Computed values

compound  space group  case  functional  result  experimental value
PbO2  P-3m1, No. 164  -  r²SCAN+rVV10  ρ 9.25 g/cm3; ΔE vs. competing phases 157 meV atom⁻¹; cohesive energy Ec 3.81 eV/atom  PbO2 (P42/mnm): cohesive energy = 970.7 kJ/mol (298 K); PbO2 (tetragonal, P42/mnm): density = 9.37 g/cm³
Tc2Ti3  I4/mmm, No. 139  -  DFT (PBEsol)  ρ 7.54 g/cm3; total density of states (TDOS) at EF 1.22 per eV per atom  -
GaCs3Te3  P-62m, No. 189  -  r2SCAN meta-GGA  ρ 4.04 g/cm3; ΔE vs. competing phases 17 meV atom⁻¹; cohesive energy Ec 2.76 eV/atom  -
Al3Ag2PdGd3  P-62m, No. 189  -  r2SCAN meta-GGA  ρ 7.61 g/cm3; ΔE vs. competing phases 1 meV atom⁻¹; cohesive energy Ec 4.20 eV/atom; total density of states (TDOS) at EF 0.49 per eV per atom  -
BiTlO2  P21/m, No. 11  -  r²SCAN+rVV10  ρ 9.23 g/cm3; ΔE vs. competing phases -6 meV atom⁻¹; cohesive energy Ec 3.75 eV/atom  -
HfCoBr5F  P21, No. 4  -  r²SCAN+U  ρ 4.57 g/cm3; ΔE vs. competing phases 51 meV atom⁻¹  -
Ba2PdWO6  I4/mmm  no spin  r2SCAN meta-GGA  ρ 7.63 g/cm3; cohesive energy Ec 5.73 eV/atom  -
Ga2ZnPt4Ge  P1, No. 1  -  r2SCAN meta-GGA  ρ 14.73 g/cm3; ΔE vs. competing phases 74 meV atom⁻¹; cohesive energy Ec 4.79 eV/atom; total density of states (TDOS) at EF 0.196 per eV per atom  -
CuGd2KS4  Cmcm, No. 63  -  r²SCAN+rVV10  ρ 4.94 g/cm3; ΔE vs. competing phases -24 meV atom⁻¹; cohesive energy Ec 5.15 eV/atom  -
SnCuTi  P63mc, No. 186  -  r2SCAN meta-GGA  ρ 7.59 g/cm3; ΔE vs. competing phases 9 meV atom⁻¹; cohesive energy Ec 4.18 eV/atom; total density of states (TDOS) at EF 0.45 per eV per atom  -
InFeF6  Imma, No. 74  -  r²SCAN+U  ρ 3.05 g/cm3; ΔE vs. competing phases 27 meV atom⁻¹  -
NpTa2O6  P4/mmm  -  r2SCAN meta-GGA  ρ 9.32 g/cm3; ΔE vs. competing phases 41 meV atom⁻¹; cohesive energy Ec 7.31 eV/atom; total density of states (TDOS) at EF 0.29 per eV per atom  -